Simulation summary

tetragonal germanium oxide (GeO$_2$) in I4$_1$/amd | AM05 (remark: doubtful: it includes the strain energy of another functional's geometry) | total energy with respect to the P41212 structure: 17.81 meV atom⁻¹
fluorite-type silicon dioxide in Fm-3m | WC | total energy with respect to the P41212 structure: 939.3 meV atom⁻¹